methylated a-SiO<sub>2</sub> representing SiOCH, with surface densities of 2.8 nm⁻² for Si-CH<sub>3</sub> and 1.4 nm⁻² for OH, reaction O-H* + Ru(C6H6)(chd) → O-Ru(C6H6)(chd·H)* (Ru(C6H6)(chd) = (benzene)(1,3-cyclohexadiene)ruthenium) at a full inhibitor layer of bis(dimethylamino)dimethylsilane (bound by SiMe2(NMe2)2 + H* → SiC4H12N* + C2H7N; 0.7 per nm²), surface cell area 1.45 nm² by ωB97M-V//r²SCAN+rVV10 (remark: not checked against measurements; a spectator ligand has slipped on or left its metal; one patch of a glass that a learned potential made; the slab may have a lower form) → transition-state energy (relative to the separated reactants) 1.63 eV, activation barrier (from the adsorbed state) 2.40 eV, shift of the transition-state energy by the inhibitor (inhibited less uninhibited surface, each at its best site) 1.51 eV
a-Al<sub>2</sub>O<sub>3</sub> slab with 7.2 surface OH per nm², reaction O-H* + MoO2Cl2 → O-MoO2Cl* + HCl at a full inhibitor layer of butylphosphonic acid (bound by BuPO3H2 + OH* → PC4H10O3* + H2O; 5.4 per nm²), surface cell area 1.11 nm² by r²SCAN+rVV10 (remark: not checked against measurements; from a constrained structure, not a true saddle; one patch of a glass that a learned potential made; the reference layer relaxed to a lower form; the slab has a lower form) → transition-state energy (relative to the separated reactants) 5.07 eV, activation barrier (from the adsorbed state) 5.51 eV
amorphous Si3N4 with 4.3 NH2 and 4.3 NH per nm², carrying the product of N-H* + Ru(EtCp)2 → N-Ru(EtCp)* + EtCpH, reaction Ru(EtCp)* + H2 → RuH(EtCp)* + H* (with that H on an atom that held the fragment), surface cell area 1.16 nm² by optB88-vdW//r²SCAN+rVV10 (remark: not checked against measurements; its edge-sharing tetrahedra may be unusually reactive; one patch of a glass that a learned potential made; the precursor's own reaction is doubtful; the reference surface relaxed to a lower form; the slab has a lower form) → transition-state energy (relative to the separated reactants) 0.41 eV, reaction energy (from the separated reactants to the adsorbed products) -0.35 eV
a-HfO<sub>2</sub> slab with 6.7 surface OH per nm², reaction [C4H9S]* + Ru(tmm)(CO)3 → [C4H9S]Ru(tmm)(CO)2* + CO (Ru(tmm)(CO)3 = tricarbonyl(trimethylenemethane)ruthenium) at a full inhibitor layer of butanethiol (bound by BuSH + OH* → C4H9S* + H2O; 3.3 per nm²), surface cell area 1.19 nm² by optB88-vdW//r²SCAN+rVV10 (remark: not checked against measurements; an unconfirmed saddle; one patch of a glass that a learned potential made) → transition-state energy (relative to the separated reactants) 0.76 eV, activation barrier (from the adsorbed state) 1.60 eV
bare Ru(0001), reaction Hf(NMe2)4 → Hf(NMe2)3* + NMe2* (Hf(NMe2)4 = tetrakis(dimethylamido)hafnium) at a full inhibitor layer of 3-hexyne (bound by hexyne → C6H9* + ½ H2; 3.2 per nm²), less one molecule per cell,, 1.57 nm² cell by rev-vdW-DF2//r²SCAN+rVV10 (remark: not checked against measurements; from a constrained structure, not a true saddle) → transition-state energy (relative to the separated reactants) 1.66 eV, activation barrier (from the adsorbed state) 2.24 eV, shift of the transition-state energy by the inhibitor (inhibited less uninhibited surface, each at its best site) 4.22 eV
clean W(110) surface, reaction HfCp(NMe2)3 → C11H22HfN3* + H* (by C-H scission; HfCp(NMe2)3 = (cyclopentadienyl)tris(dimethylamido)hafnium) at a full inhibitor layer of benzaldehyde (bound by benzaldehyde → C7H5O* + ½ H2; 2.0 per nm²), surface cell area 1.48 nm² by rev-vdW-DF2//r²SCAN+rVV10 (remark: not checked against measurements; an unconfirmed saddle) → transition-state energy (relative to the separated reactants) 0.19 eV, activation barrier (from the adsorbed state) 0.99 eV, shift of the transition-state energy by the inhibitor (inhibited less uninhibited surface, each at its best site) 2.86 eV
bare Mo(110), reaction [C4H10O3P]* + Mo(cht)(CO)3 → [C4H10O3P]Mo(cht)(CO)2* + CO (Mo(cht)(CO)3 = tricarbonyl(cycloheptatriene)molybdenum) at a full inhibitor layer of butylphosphonic acid (bound by BuPO3H2 → PC4H10O3* + ½ H2; 5.9 per nm²), 1.54 nm² cell by optB88-vdW//r²SCAN+rVV10 (remark: not checked against measurements; from a constrained structure, not a true saddle) → transition-state energy (relative to the separated reactants) 6.41 eV, activation barrier (from the adsorbed state) 7.04 eV
organosilicate glass (SiCOH) with one methyl group to each Si (modelled as Si22C22O33H66), reaction Si-CH3 + NH3 → Si-NH2 + CH4 of one molecule with one Si-CH3 bond, at one 1.84 Å bond picked for a low transition state, with the attacked Si bonded to 3 O and 1 C, and the leaving C to 3 H and 1 Si at angles of 111°, 111° and 112° to the bond by PBE0-D3(BJ) on r²SCAN+rVV10 geometries (remark: barely checked against measurements; the glass is a bond-switching model; probably about 0.2 eV too low, to judge by coupled cluster on molecules) → transition-state energy (relative to the free gas and the empty glass) 1.73 eV, activation barrier (from the molecule's lowest state beside the bond) 1.99 eV